{"formula": "α-cristobalite SiO₂(101) surface with 4.9 single silanol groups/nm²", "case": "reaction In-O-H* + ZnEt2 → In-O-ZnEt* + C2H6 (next cycle's ligand exchange; following O-H* + InMe3 → O-InMe2* + CH4 and then O-InMe2* + H2O → O-InMe(OH)* + CH4 and then O-InMe(OH)* + H2O → O-In(OH)2* + CH4; the grafted In is bonded to one O and one OH of the surface), 1.63 nm² cell", "xc": "r2SCAN+rVV10", "remark": "the starting surface has a lower form", "TS bond length of the new H-C bond [Å]": 1.54, "TS bond length of the new Zn-O bond [Å]": 2.88, "TS bond length of the scissile O-H bond [Å]": 1.14, "TS bond length of the scissile Zn-C bond [Å]": 2.09, "lower bound for the imaginary frequency ν‡ at the saddle point [cm⁻¹]": 569}